Calculations on rhombohedral CsEr6CI12 in R-3 with r²SCAN+rVV10 yield an rms displacement of I along c at 298 K of 0.129 Å and a u_rms of I perpendicular to c at 298 K of 0.130 Å.
With r²SCAN+U, we obtain for Mn2FeNbO6 in R3 an rms displacement of Mn along c at 298 K of 0.090 Å, a u_rms of Mn perpendicular to c at 298 K of 0.077 Å, an rms displacement of Fe along c at 298 K of 0.072 Å, a u_rms of Fe perpendicular to c at 298 K of 0.068 Å, an rms displacement of Nb along c at 298 K of 0.063 Å and a u_rms of Nb perpendicular to c at 298 K of 0.063 Å.
Calculations on tetragonal intermetallic LaIrIn5 in P4/mmm with DFT (r2SCAN) yield an rms displacement of La along c at 298 K of 0.078 Å, a u_rms of La perpendicular to c at 298 K of 0.073 Å, an rms displacement of Ir along c at 298 K of 0.086 Å, a u_rms of Ir perpendicular to c at 298 K of 0.074 Å, an rms displacement of In along c at 298 K of 0.094 Å and a u_rms of In perpendicular to c at 298 K of 0.102 Å.
Calculations on Sr2Cu2HfS5 in C2/m with DFT (r2SCAN) yield an rms displacement u_rms of Sr along [100] at T = 298 K of 0.109 Å, an rms displacement of Sr along the b axis at 298 K of 0.087 Å, an rms displacement of Sr along c at 298 K of 0.149 Å, an rms displacement u_rms of Cu along [100] at T = 298 K of 0.109 Å, an rms displacement of Cu along the b axis at 298 K of 0.120 Å and an rms displacement of Cu along c at 298 K of 0.107 Å.
With DFT (r2SCAN), we obtain for MgAu2F8 in P21/c an rms displacement u_rms of F along [100] at T = 298 K of 0.128 Å, an rms displacement of F along the b axis at 298 K of 0.159 Å and an rms displacement of F along c at 298 K of 0.126 Å.
With DFT (r2SCAN), we obtain for rhombohedral perovskite lanthanum aluminate an rms displacement of La along c at 298 K of 0.063 Å, a u_rms of La perpendicular to c at 298 K of 0.063 Å, an rms displacement of Al along c at 298 K of 0.055 Å, a u_rms of Al perpendicular to c at 298 K of 0.055 Å, an rms displacement of O along c at 298 K of 0.078 Å and a u_rms of O perpendicular to c at 298 K of 0.075 Å.
With DFT (r2SCAN), we obtain for CuCdVO4 in Cmcm an rms displacement u_rms of V along [100] at T = 298 K of 0.077 Å, an rms displacement of V along the b axis at 298 K of 0.081 Å, an rms displacement of V along c at 298 K of 0.072 Å, an rms displacement u_rms of O along [100] at T = 298 K of 0.110 Å, an rms displacement of O along the b axis at 298 K of 0.114 Å and an rms displacement of O along c at 298 K of 0.090 Å.
Calculations on tetragonal barium chromium tungsten oxide (Ba2CrWO6) in I4/mmm with r²SCAN+U yield an rms displacement of O along c at 298 K of 0.099 Å and a u_rms of O perpendicular to c at 298 K of 0.089 Å.
Calculations on hexagonal Pr3UO6Cl3 in P63/m with DFT (r2SCAN) yield an rms displacement of Pr along c at 298 K of 0.077 Å, a u_rms of Pr perpendicular to c at 298 K of 0.080 Å, an rms displacement of U along c at 298 K of 0.055 Å, a u_rms of U perpendicular to c at 298 K of 0.072 Å, an rms displacement of O along c at 298 K of 0.081 Å and a u_rms of O perpendicular to c at 298 K of 0.089 Å.
With r²SCAN+rVV10, we obtain for tetragonal Ba4BiSbO in I4mm an rms displacement of O along c at 298 K of 0.142 Å and a u_rms of O perpendicular to c at 298 K of 0.103 Å.
With r²SCAN+U, we obtain for triclinic BaCoP2O7 in P-1 an rms displacement u_rms of P along [100] at T = 298 K of 0.077 Å, an rms displacement of P along the b axis at 298 K of 0.092 Å, an rms displacement of P along c at 298 K of 0.076 Å, an rms displacement u_rms of O along [100] at T = 298 K of 0.103 Å, an rms displacement of O along the b axis at 298 K of 0.116 Å and an rms displacement of O along c at 298 K of 0.097 Å.
With DFT (r2SCAN), we obtain for InGa3O6 in P-1 an rms displacement u_rms of In along [100] at T = 298 K of 0.057 Å, an rms displacement of In along the b axis at 298 K of 0.068 Å, an rms displacement of In along c at 298 K of 0.070 Å, an rms displacement u_rms of Ga along [100] at T = 298 K of 0.062 Å, an rms displacement of Ga along the b axis at 298 K of 0.070 Å and an rms displacement of Ga along c at 298 K of 0.064 Å.
Calculations on LiBaZr2F11 in I4/m with DFT (r2SCAN) yield an rms displacement of F along c at 298 K of 0.107 Å and a u_rms of F perpendicular to c at 298 K of 0.110 Å.
With DFT (r2SCAN), we obtain for α-Y2NCl3 an rms displacement u_rms of Y along [100] at T = 298 K of 0.082 Å, an rms displacement of Y along the b axis at 298 K of 0.086 Å, an rms displacement of Y along c at 298 K of 0.085 Å, an rms displacement u_rms of N along [100] at T = 298 K of 0.084 Å, an rms displacement of N along the b axis at 298 K of 0.090 Å and an rms displacement of N along c at 298 K of 0.080 Å.
Calculations on gunningite (ZnSO4·H2O) with DFT (r2SCAN) yield an rms displacement u_rms of Zn along [100] at T = 298 K of 0.092 Å, an rms displacement of Zn along the b axis at 298 K of 0.096 Å, an rms displacement of Zn along c at 298 K of 0.091 Å, an rms displacement u_rms of H along [100] at T = 298 K of 0.164 Å, an rms displacement of H along the b axis at 298 K of 0.165 Å and an rms displacement of H along c at 298 K of 0.162 Å.
Calculations on orthorhombic magnesium vanadium oxide (MgV2O5) in Cmcm with r²SCAN+U yield an rms displacement u_rms of O along [100] at T = 298 K of 0.118 Å, an rms displacement of O along the b axis at 298 K of 0.095 Å and an rms displacement of O along c at 298 K of 0.087 Å.